Calculated properties

Task: estimate the PBE result for the (100) surface plane of AgCuAu<sub>2</sub>Sn<sub>2</sub> [Immm] (4.0 Å thick layer).
Answer: density of states within about 0.2 eV of the Fermi level 0.295 states/eV per atom

Task: estimate the r2SCAN result for a sheet of Pt4Se3STe4 (remark: doubtful).
Answer: mean electron effective mass 2.14 electron masses

Q: What does HSE06@PBE give for an ultrathin sheet of CdI2-type MgI<sub>2</sub> (2L)?
A: The electron affinity is 2.41 eV.

Task: estimate the LDA result for the (10-10) surface plane of NiAs-type VP (10.7 Å thick layer) (remark: doubtful: it includes the strain energy of another functional's geometry).
Answer: surface energy 2.02 J/m²

Q: What does r2SCAN+rVV10 give for the neutral point defect Se<sub>Mo</sub> (next to 6 S) in MoWS<sub>3</sub>Se [P3m1] (36-atom supercell)?
A: The net spin moment of the cell is 0.080 μB and the largest spin moment on one atom is 0.035 μB.

Task: estimate the HSE06 result for Br substituting for Se (site 2 of 7) in W4SSe7 [P3m1] (1 in 21).
Answer: theoretical widest gap near the Fermi level 0.906 eV and theoretical gap between filled and empty levels 0.000 eV

Task: estimate the PBE result for the (100) surface of CrB-type SrSi [Cmcm] (9.6 Å film).
Answer: density of states within about 0.2 eV of the Fermi level 0.632 states/eV per atom

Task: estimate the HSE06@PBE result for the (110) surface plane of thortveitite-type In<sub>2</sub>Si<sub>2</sub>O<sub>7</sub> (10.5 Å thick layer).
Answer: theoretical band gap 3.86 eV